{"compound": "Al5Rh4Ta", "space_group": "P4/mmm", "system": "(1 1 0) surface plane, d_slab = 6.2 Å", "method": "r2SCAN+SOC", "workfunction [eV]": 4.65}
{"compound": "Zn2Pt3Ti2", "space_group": "R-3m", "system": "substitutional Ga impurity at the Zn site, sublattice concentration 1/8", "method": "HSE06", "remark": "doubtful: it includes the strain energy of another functional's geometry", "energy of substitution [eV]": -0.06}
{"compound": "Cd3Se2Te", "space_group": "Imm2", "system": "substitutional Bi impurity at the Se site, sublattice concentration 1/10", "method": "r2SCAN", "energy of substitution [eV]": 2.71}
{"compound": "ZrHfSe4I4", "space_group": "P1", "method": "HSE06+D3", "energy relative to the composition-weighted average of ZrSe2I2 and HfSe2I2 in their P-1 forms [meV atom⁻¹]": 0.355}
{"compound": "orthorhombic TaLaO4", "system": "substitutional Mo impurity at the La site, sublattice concentration 1/4", "method": "PBEsol+DMFT", "largest long-lived d-shell local moment in the paramagnetic state [μ_B]": 2.782, "maximum equal-time d-shell moment [μ_B]": 2.947}
{"compound": "σ-Ni2P2O7", "method": "PBEsol", "remark": "not the ground state", "maximum spin magnetic moment on a single atom [μ_B]": 1.625}
{"compound": "VSn2S6", "space_group": "R-3", "system": "sheet, 2 layers", "method": "BEEF-vdW", "workfunction [eV]": 6.36}
{"compound": "Y3As2Bi", "space_group": "P-3m1", "method": "SevenNet-0 (machine-learned potential)", "average volume per atom [Å³/atom]": 26.9}
{"compound": "ScPo", "space_group": "P63/mmc", "system": "(11-20) surface plane, d_slab = 8.0 Å", "method": "LDA", "density of electronic states g(E) within roughly 0.2 eV on either side of the Fermi level [states/eV per atom]": 0.953}
{"compound": "RhPd2", "space_group": "I4/mmm", "system": "Ir substituting for Rh, 1 in 9", "method": "PBEsol+DMFT", "largest long-lived d-shell local moment in the paramagnetic state [μ_B]": 0.416, "maximum equal-time d-shell moment [μ_B]": 1.333}
{"compound": "Ga2Co2Sr", "system": "(100)-oriented film, ca. 10 Å thick", "method": "PBEsol+DMFT", "calculated band gap [eV]": 0.00}
{"compound": "Sr2Pt4PdGa3", "space_group": "P-4m2", "system": "neutral Pt vacancy (site 1 of 3), 30-atom cell", "method": "PBEsol", "density of electronic states g(E) within roughly 0.4 eV on either side of the Fermi level [states/eV per atom]": 0.449}
{"compound": "Cu3Au-type Pt3Ti", "system": "substitutional Pb impurity at the Pt site, sublattice concentration 1/24", "method": "PET-MAD-S 1.6 (machine-learned potential)", "energy of substitution [eV]": 2.57}
{"compound": "Ti3Pt2NiGe3", "space_group": "Imm2", "system": "In substituting for Ge (next to 2 Ni, 2 Pt and 6 Ti), 1 in 12", "method": "PBEsol", "energy of substitution [eV]": 1.54}
{"compound": "L12 Ir3Ta", "system": "substitutional Sc impurity at the Ta site, sublattice concentration 1/8", "method": "HISS", "density of electronic states g(E) within roughly 0.4 eV on either side of the Fermi level [states/eV per atom]": 0.200}
{"compound": "Pd3AsSe", "space_group": "C2/m", "system": "(001) surface, 12.8 Å film", "method": "LDA", "remark": "doubtful: it includes the strain energy of another functional's geometry", "surface energy γ [J/m^2]": 0.67}
{"compound": "Nb3In", "space_group": "Pm-3n", "system": "Re substituting for In, 1 in 8", "method": "mBEEF", "density of electronic states g(E) within roughly 0.4 eV on either side of the Fermi level [states/eV per atom]": 1.117}
{"compound": "AgCoLa2", "space_group": "P21/m", "method": "r2SCAN", "average volume per atom [Å³/atom]": 25.4}
{"compound": "YScSe2", "space_group": "R3m", "system": "(11-20) surface, 3.8 Å film", "method": "LDA", "workfunction [eV]": 3.92}
{"compound": "Al2GaBN4", "space_group": "I-4", "method": "PBEsol+D3", "CBM effective mass [m₀]": 0.45}
{"compound": "PbN3Br", "space_group": "Pnma", "system": "(0 1 0) surface plane, d_slab = 8.4 Å", "method": "r2SCAN", "surface energy γ [J/m^2]": 0.15}
{"compound": "Sn3Pb4S5Se2", "space_group": "Cm", "system": "neutral antisite S on the Pb sublattice (site 1 of 4), 42-atom supercell", "method": "LDA", "calculated HOMO-LUMO energy gap ΔE_HL [eV]": 0.000}
{"compound": "AlNb2Sb3", "space_group": "P-4m2", "system": "neutral antisite Al on the Sb sublattice (8-fold site), vs. pure elements, 24 atoms/cell", "method": "OFR2", "remark": "doubtful: it includes the strain energy of another functional's geometry", "E_f [eV]": 0.05}
{"compound": "EuGa4", "space_group": "I4/mmm", "system": "(100) surface, 8.6 Å film", "method": "r2SCAN", "calculated band gap [eV]": 0.00}
{"compound": "GaCoMo", "space_group": "F-43m", "system": "(1 1 0) surface plane, d_slab = 7.9 Å", "method": "PBEsol", "workfunction [eV]": 4.53}
{"compound": "Ga3Al3As2Sb4", "space_group": "Pm", "system": "neutral Ga-on-Sb antisite (site 3 of 4), 24-atom cell", "method": "r2SCAN+D3(BJ)", "calculated widest gap in the density of states around E_F [eV]": 0.232, "calculated HOMO-LUMO energy gap ΔE_HL [eV]": 0.000}
{"compound": "VTlCs2Se4", "space_group": "I-42m", "system": "(0 0 1) surface plane, d_slab = 11.5 Å", "method": "HSE06", "calculated band gap [eV]": 1.64}
{"compound": "LaI3", "space_group": "Cmcm", "system": "two-dimensional (2D) nanosheet, 1L", "method": "HSE06+D3(BJ)", "VBM depth below vacuum [eV]": 6.64}
{"compound": "MgSc2Hf", "space_group": "P4/mmm", "system": "(110) surface, 11.3 Å film", "method": "WC", "workfunction [eV]": 2.74}
{"compound": "CaSrSi", "space_group": "F-43m", "system": "(1 1 0) surface plane, d_slab = 10.4 Å", "method": "HSE06", "surface energy γ [J/m^2]": 0.65}
{"compound": "Al2CS", "space_group": "I-42d", "system": "(1 1 0) surface plane, d_slab = 5.3 Å", "method": "HSE06", "average nearest-neighbor distance ⟨d_NN⟩ [Å]": 1.966, "z_max − z_min of the slab's atomic positions [Å]": 4.155, "smallest interatomic separation [Å]": 1.835}
{"compound": "MnHf", "space_group": "Fd-3m", "method": "PBEsol+DMFT", "largest long-lived d-shell local moment in the paramagnetic state [μ_B]": 0.618, "maximum equal-time d-shell moment [μ_B]": 2.134}